PBE0 predicts that a vacancy–Sr defect pair (v<sub>O</sub>–Sr<sub>Hf</sub>) in hafnium(IV) oxide (HfO<sub>2</sub>) (space group Pca2<sub>1</sub>, No. 29) has an E<sub>b</sub> ((Sr<sub>Hf</sub>-v<sub>O</sub>)<sup>×</sup> formed from Sr<sub>Hf</sub>′′ + v<sub>O</sub><sup>••</sup>, > 0 is attractive) of 1.96 eV, an E<sub>b</sub> ((Sr<sub>Hf</sub>-v<sub>O</sub>)′ formed from Sr<sub>Hf</sub>′′ + v<sub>O</sub><sup>•</sup>, > 0 is attractive) of 1.40 eV, an E<sub>b</sub> ((Sr<sub>Hf</sub>-v<sub>O</sub>)′′ formed from Sr<sub>Hf</sub>′′ + v<sub>O</sub><sup>×</sup>, > 0 is attractive) of 0.37 eV and an E<sub>b</sub> ((Sr<sub>Hf</sub>-v<sub>O</sub>)′′′′ formed from Sr<sub>Hf</sub>′′ + v<sub>O</sub>′′, > 0 is attractive) of 0.07 eV.